First-principles data

According to HSE06, the v_B–O_N center in c-BN (charge +1, spin 3/2, about C3v symmetry, nucleus: B with 4 N at 1.53 to 1.57 Å, 1.53 Å from the atom with the most spin, mean of 6 alike) (remark: a state with opposed spins is lower; not HSE06's ground state; in a test radical the isotropic part was over 25% off the all-electron value) has a principal ¹¹B hyperfine value (smallest in size) of -5.13 MHz, a principal ¹¹B hyperfine value (middle in size) of -8.07 MHz, a principal ¹¹B hyperfine value (largest in size) of -8.88 MHz and a core-polarization part of the isotropic ¹¹B hyperfine coupling of 0.72 MHz.